Simulation summary

1. amorphous SiO2 surface with an OH density of 4.1 nm⁻², reaction O-[C3H9Si]* + MoO2Br2 → O-MoOBr2(O[C3H9Si])* at a full inhibitor layer of (dimethylamino)trimethylsilane (bound by SiMe3(NMe2) + H* → SiC3H9* + C2H7N; 2.8 per nm²), 1.45 nm² cell: r2SCAN+rVV10 (remark: one patch of a glass that a learned potential made; the slab has a lower form) shorter of the two Si-O distances involved in the reaction at the transition state 1.97 Å, TS Si···O distance, longer reacting contact 2.08 Å, reacting Mo-O distance at the transition state 2.25 Å
2. amorphous Ta2O5 surface with an OH density of 4.7 nm⁻², reaction O-[C3H9Si]* + MoO2Cl2 → O-MoOCl2(O[C3H9Si])* at a full inhibitor layer of (dimethylamino)trimethylsilane (bound by SiMe3(NMe2) + H* → SiC3H9* + C2H7N; 3.9 per nm²), 1.27 nm² cell: r2SCAN+rVV10 (remark: one patch of a glass that a learned potential made; the slab has a lower form) shorter of the two Si-O distances involved in the reaction at the transition state 1.96 Å, TS Si···O distance, longer reacting contact 2.03 Å, reacting Mo-O distance at the transition state 2.01 Å